Computed values

crystal & symmetry & case & theory & remark & electron band mass [m_e] \\
\hline
SrB₂PbO₆ & No. 148 & - & EV93 & - & 0.93 \\
MgCd₃ZnS₃Se₂ & No. 1 & ordered, space group P1, 47% unlike pairs & DFT-PBEsol & doubtful: it relaxed to a cell whose proportions differ from the given one's by over 8% & 0.13 \\
Pb₃Cd₂S₂Te₃ & No. 8 & - & DFT-r2SCAN & - & 0.19 \\
Mg₂Hg₃ZnS₆ & No. 156 & at 0.5 gigapascals & DFT-r2SCAN & - & 0.14 \\
C₆F₄I₂ & No. 14 & - & rVV10 & - & 0.63 \\
C5H9F4Hg2NO2 & P1 & - & DFT (LDA) & - & 1.38 \\
AsNS₂Cl₆ & No. 71 & at the lattice parameters of SbNS₂Cl₆ & HSE06+D3 & - & 0.84 \\
C₂₂H₂₄Se₄ & No. 2 & - & rVV10 & doubtful: the cell isn't fully relaxed & 4.09 \\
CO2 & P42/mnm & - & PBEsol+D3(BJ) & - & 0.73 \\
InAlO3 & R3c & - & DFT-r2SCAN & - & 0.31 \\
Cd3ZnS4 & P-43m & - & PBEsol+D3 & - & 0.12 \\
Zn2PN3 & Cmc21 & -2.4% uniaxial strain along [100] & GLLB-SC & - & 0.34 \\
SbSe₂ & No. 12 & (001)-plane biaxial strain: +2% & DFT (LDA) & doubtful & 0.19 \\
strontium peroxide & No. 139 & at 3 gigapascals & MVS & - & 0.58 \\
KInCl3 & R-3 & - & DFT-r2SCAN & - & 0.60 \\
GaBN₂ & No. 187 & - & r2SCAN+D4 & - & 0.63 \\
Pb₃ZnS₄ & No. 166 & - & DFT-HSE06 & - & 0.27 \\
Sr₂TeI₂ & No. 166 & - & LDA (VWN) & - & 0.64 \\
TiSiC2 & P63mc & -0.75% uniaxial strain along [11-20] & DFT-PBEsol & doubtful & 0.65 \\
Mg₂PbCl₆ & No. 162 & +3% equibiaxial strain in (0001), other strain components zero & DFT-PBEsol & doubtful & 0.85 \\
Al₂GaPAs₂ & No. 44 & shear strain of +4.5% between the [100] and [001] directions & r2SCAN+D4 & doubtful: the differences between the cells may be largely numerical noise or rounding & 0.33 \\
CsBe4As3 & P4/mmm & +3% uniaxial strain along [001], other dimensions held & mBEEF & doubtful & 0.40 \\
CaPbTe2 & P4/mmm & - & DFT-PBEsol & - & 0.12 \\
ScGaAlN₃ & No. 156 & - & r2SCAN+rVV10 & - & 0.50 \\
LaYGeN₂O₂ & No. 156 & - & DFT-HSE06 & - & 0.60 \\
LiCa₂AgCl₆ & No. 146 & at 1.5 gigapascals & DFT-PBEsol & - & 0.48 \\
SnZn5Se2Te4 & P3m1 & - & MVS & - & 0.85 \\
ScBi2O4Cl & P4/mmm & - & DFT-HSE06 & - & 0.28 \\
Cu2ZnSiSSe3 & Cm & - & PBEsol+U & - & 0.14 \\
strontium stannate & No. 74 & +2.4% strain applied along the [010] axis & DFT-r2SCAN & - & 0.33 \\
CaTiN₂O₈ & No. 147 & - & DFT-HSE06 & doubtful & 6.66 \\
B₇NP₆ & No. 119 & - & AK13 & - & 0.41 \\